Computed values

The etch step (*N)SiF3 + H2(g) → *NH + SiHF3(g) (H2 breaking the last Si-N back bond; once the site has reacted with 2 HF; the site also has a dative bond) on (0001)-oriented β-Si3N4 covered by NH2 and NH species at respective areal densities of 6.0 and 6.0 per nm² (1.50 nm² cell) was studied in HSE06-D3(BJ)//r2SCAN+rVV10 with a CCSD(T) cluster correction (remark: r2SCAN+rVV10 missed its lab check on barriers; the reference surface relaxed to a lower form), where its activation barrier relative to the adsorbed reactants equals 2.10 eV, its transition-state energy minus the sum of the isolated reactant energies equals 2.02 eV and its E_a,rev (from adsorbed products) equals 1.85 eV.
Within HSE06-D3(BJ)//r2SCAN+rVV10, the reaction SiH3Cl(g) → SiH2Cl* + H* (dissociative adsorption; SiH2Cl goes to the Ge atom and H to the Si atom) at the two atoms of one dimer (bare Si and bare Ge) on clean Si(001)-(2×1) surface (2.36 nm² cell) (remark: r2SCAN+rVV10 missed its lab check on barriers) is found to have an activation barrier relative to the adsorbed state of 0.31 eV, a ΔE‡ measured from the infinitely separated reactants of -0.29 eV and an E_a,rev of 1.85 eV.
Within HSE06-D3(BJ)//r2SCAN+rVV10 with a CCSD(T) cluster correction, the etch step (*Ge)2SiCl2 + HCl(g) → (*Ge)SiCl3 + *GeH (HCl breaking the Si-Ge back bond; once the site has reacted with 1 Cl2; Ge in place of two of the site's Si neighbours) on Si(100)-(2×1) surface with every surface dimer terminated by one Cl per atom (1.18 nm² cell) (remark: r2SCAN+rVV10 missed its lab check on barriers; a lower path may exist; includes the strain of a crowded layer) is found to have an activation barrier relative to the adsorbed state of 2.25 eV, a relative energy of the transition state, with the separated reactants as zero of 2.09 eV, a reverse reaction barrier of 2.08 eV and an overall activation energy, taken as the largest climb from any state to a later one of 2.25 eV.
Within r2SCAN+rVV10, the reaction SiMe3(NMe2) → SiMe3* + NMe2* (SiMe3(NMe2) = (dimethylamino)trimethylsilane) on amorphous Al2O3 with 7.2 F per nm² (1.11 nm² cell) (remark: this method missed its lab check on barriers; one patch of a glass that a learned potential made; the slab has a lower form) is found to have an activation energy from the adsorbed state of 2.07 eV and a transition-state level, with the zero of energy at the separated reactants of 0.16 eV.
Within r2SCAN+rVV10, the reaction H* + H* → H2(g) (recombinative desorption) at neighbouring atoms of two dimers in one row (Ge-H and Sn-H) on otherwise clean Ge(001)-2×1 (2.56 nm² cell) (remark: this method missed its lab check on barriers) is found to have an E_a of 1.23 eV and an E_a,rev (from adsorbed products) of 0.58 eV.
Within rev-vdW-DF2//r2SCAN+rVV10, the reaction [C2H6N]* + Ru(C6H6)(chd) → [C2H6N]Ru(C6H6)* + chd (Ru(C6H6)(chd) = (benzene)(1,3-cyclohexadiene)ruthenium) at a full inhibitor layer of bis(dimethylamino)dimethylsilane (bound by SiMe2(NMe2)2 → SiC4H12N* + C2H6N*; 1.1 per nm²) on bare TiN(100) (1.78 nm² cell) (remark: not checked against measurements; from a constrained structure, not a true saddle; its electronic state is in doubt; the true top may be higher) is found to have an activation energy from the adsorbed state of 2.70 eV.
The reaction benzotriazole → C6H4N3* + H* (by N-H scission, opening one of the surface's Si-O bonds) on methylated amorphous SiO2 with 2.8 Si-CH3/nm² and 1.4 OH/nm² (model of SiOCH) (1.45 nm² cell) was studied in rev-vdW-DF2//r2SCAN+rVV10 (remark: r2SCAN+rVV10 missed its lab check on barriers; one patch of a glass that a learned potential made; the slab may have a lower form), where its activation energy from the adsorbed state equals 1.95 eV and its transition-state level, with the zero of energy at the separated reactants equals 1.05 eV.
Within RPBE//r2SCAN+rVV10, the etch step (*Ge)2GeCl2 + Cl(g) → (*Ge)GeCl3 + *Ge• (Cl• breaking the Ge-Ge back bond; once the site has reacted with 1 Cl2) on Ge(100)-(2×1) surface with every surface dimer terminated by one Cl per atom (1.28 nm² cell) (remark: r2SCAN+rVV10 missed its lab check on barriers; includes the strain of a crowded layer; semilocal DFT tends to lower or remove radicals' barriers; the path was followed in a higher electronic state) is found to have an activation barrier relative to the adsorbed state of 0.40 eV and a reverse reaction barrier of 2.00 eV.
Within HSE06-D3(BJ)//r2SCAN+rVV10, the reaction O-H* + HfCp(OMe)3 → O-Hf(OMe)3* + CpH (HfCp(OMe)3 = (cyclopentadienyl)trimethoxohafnium) on amorphous MoO3 with an OH density of 4.1 nm⁻², as a model of native Mo oxide (1.46 nm² cell) (remark: r2SCAN+rVV10 missed its lab check on barriers; includes a rearrangement of the surface; one patch of a glass that a learned potential made) is found to have an activation energy from the adsorbed state of 1.13 eV.
Within r2SCAN+rVV10, the reaction SiH3CH3(g) → SiH2CH3* + H* (dissociative adsorption) at the two atoms of one dimer (bare Ge and bare Ge) on bare Si0.75Ge0.25(001)-2×1 surface, epitaxially strained to silicon (−1.0%) (2.36 nm² cell) (remark: this method missed its lab check on barriers; one random arrangement of the alloy) is found to have an activation barrier relative to the adsorbed state of 0.63 eV, a ΔE‡ measured from the infinitely separated reactants of 0.08 eV, an E_a,rev of 1.76 eV and an overall reaction barrier, maximum energy rise from any state to a subsequent state of 0.63 eV.
Within optB88-vdW//r2SCAN+rVV10, the reaction Mo(CO)6 → Mo(CO)5* + CO on AlN(0001), with NH2 on three in four of the top Al atoms and NH3 on the rest (1.00 nm² cell) (remark: r2SCAN+rVV10 missed its lab check on barriers; the polar slab has an unscreened field) is found to have an activation energy from the adsorbed state of 1.35 eV and a transition-state level, with the zero of energy at the separated reactants of 0.81 eV.
Within HSE06-D3(BJ)//r2SCAN+rVV10, the ligand transfer F* + Hhfac → hfac* + HF, which hands hfac to a top Hf atom (originally bonded to 5 F and 3 O) on fluorinated (-111)-oriented slab of monoclinic HfO2 with 18.3 × 10¹⁴ fluorine atoms per cm² (1.31 nm² cell) (remark: r2SCAN+rVV10 missed its lab check on barriers; the barrier may be largely the molecule's release from another site; the starting site has a lower form; the surface is metastable, as it has a lower form) is found to have an activation barrier relative to the adsorbed state of 1.23 eV, a relative energy of the transition state, with the separated reactants as zero of 0.44 eV and a reverse reaction barrier with an intermediate as the initial state of 1.13 eV.
Within rev-vdW-DF2//r2SCAN+rVV10, the reaction SiH4(g) → SiH3* + H* (dissociative adsorption; SiH3 goes to the C atom and H to the Si atom) at an atom of a step's edge and a top atom bonded to it (bare C and bare Si) on otherwise H-terminated 4H-SiC(0001) with bilayer steps (2.62 nm² cell) (remark: r2SCAN+rVV10 missed its lab check on barriers) is found to have an activation barrier relative to the adsorbed state of 0.19 eV, a ΔE‡ measured from the infinitely separated reactants of -0.22 eV and an E_a,rev of 2.27 eV.
Within rev-vdW-DF2//r2SCAN+rVV10, the ligand transfer F* + SiCl2(CH3)2 → Cl* + SiFCl(CH3)2, which hands Cl to a top La atom (originally bonded to 9 F) on LaF3(0001) (1.33 nm² cell) (remark: r2SCAN+rVV10 missed its lab check on barriers; other bonds change too) is found to have an activation barrier relative to the adsorbed state of 0.64 eV, a relative energy of the transition state, with the separated reactants as zero of 0.09 eV, a reverse activation barrier relative to the adsorbed products of 1.21 eV and an overall activation energy with desorption included, taken as the largest climb from any state to a later one of 0.65 eV.
Within r2SCAN on r2SCAN+rVV10 geometries, the reaction Si-O + HCl → Si-Cl + H-O of one molecule with one Si-O bond in amorphous silicon oxyfluoride (SiOF) whose F atomic fraction is 7% (represented by Si36F8O68) (at the bond with the lowest transition state found) (remark: barely checked against measurements; the glass is a bond-switching model; probably about 0.2 eV too low, to judge by coupled cluster on molecules) is found to have an energy barrier relative to the most stable pre-reaction complex at the bond of 1.33 eV.
The reaction B (second layer) + Ge (top layer) → B (top layer) + Ge (second layer) (direct exchange between the top two layers; the two bonded atoms swap places directly, with no adatom or vacancy to help) on clean Ge(001)-(2×1) surface (2.56 nm² cell) was studied in RPBE//r2SCAN+rVV10 (remark: not checked against measurements; a bare dimer is flat rather than buckled in some state), where its E_a equals 1.86 eV and its E_a,rev equals 1.53 eV.
The reaction Cl* + H* → HCl(g) (recombinative desorption) at the two atoms of one dimer (Si-Cl and Si-H) on H-covered silicon (001) surface with 2×1 periodicity, apart from the reaction site, containing one P atom in the nearest like top-layer site not bonded to the reaction site (no H on P, 2.36 nm² cell) was studied in RPBE//r2SCAN+rVV10 (remark: r2SCAN+rVV10 missed its lab check on barriers; a bare dimer is flat rather than buckled in some state; a lower path may exist; no saddle was found), where its E_a equals 2.49 eV and its overall reaction barrier, maximum energy rise from any state to a subsequent state, including product desorption equals 2.65 eV.
The etch step CCl4(g) → CCl3 (near the surface, with no covalent bond to it) + Cl (on 3 Mo) (CCl4 breaking its C-Cl bond) on monolayer MoS2, with one top S in 16 missing (1.40 nm² cell) was studied in RPBE//r2SCAN+rVV10 (remark: not checked against measurements; the path was followed in a higher electronic state), where its activation barrier relative to the adsorbed state equals 0.71 eV, its relative energy of the transition state, with the separated reactants as zero equals 0.98 eV, its reverse reaction barrier equals 0.39 eV and its overall activation energy, taken as the largest climb from any state to a later one equals 0.98 eV.
The reaction [S]* + Mo(C6H6)2 → [S]Mo(C6H6)* + C6H6 at a full inhibitor layer of butanethiol (bound by BuSH → C4H9* + S* + ½ H2; 2.7 per nm²) on pristine W(110) (1.48 nm² cell) was studied in r2SCAN+rVV10 (remark: not checked against measurements; an unconfirmed saddle), where its activation energy from the adsorbed state equals 2.52 eV.
Within RPBE//r2SCAN+rVV10, the reaction N2H4 → NHNH2* + H* (dissociative adsorption) on bare Ru(0001) surface (1.01 nm² cell) (remark: r2SCAN+rVV10 missed its lab check on barriers) is found to have an activation barrier relative to the adsorbed state of 0.93 eV, a ΔE‡ measured from the infinitely separated reactants of 0.16 eV and an E_a,rev of 1.53 eV.
The reaction 2 As (top layer) → As2(g) + a dimer vacancy (desorption of a group V dimer) at the two atoms of one dimer (bare As and bare As) on clean InAs(001)-(2×4)β2 (the dimer is a top one, 2.96 nm² cell) was studied in r2SCAN+rVV10 (remark: not checked against measurements; for the first to leave a perfect terrace; no saddle was found), where its E_a equals 2.94 eV.
The ligand transfer F* + Hacac → acac* + HF, which hands acac to a top Mg atom (originally bonded to 5 F) on MgF2(110) surface (1.58 nm² cell) was studied in rev-vdW-DF2//r2SCAN+rVV10 (remark: r2SCAN+rVV10 missed its lab check on barriers; a lower path may exist; no saddle was found; the product has a lower form), where its activation barrier relative to the adsorbed state equals 2.25 eV.
The reaction Ru(acac)2(CO)2 → Ru(acac)(CO)2* + acac* (Ru(acac)2(CO)2 = bis(acetylacetonato)dicarbonylruthenium) on amorphous WO3 with 4.1 OH per nm² (a model of tungsten's native oxide) (1.46 nm² cell) was studied in r2SCAN+rVV10 (remark: this method missed its lab check on barriers; one patch of a glass that a learned potential made), where its activation energy from the adsorbed state equals 2.30 eV and its transition-state level, with the zero of energy at the separated reactants equals 1.03 eV.
The reaction Si2Cl6 → Si2Cl5* + Cl* on pristine Cu(111) (0.88 nm² cell) was studied in rev-vdW-DF2//r2SCAN+rVV10 (remark: r2SCAN+rVV10 missed its lab check on barriers; a lower, reacted state exists), where its activation energy from the adsorbed state equals 0.74 eV.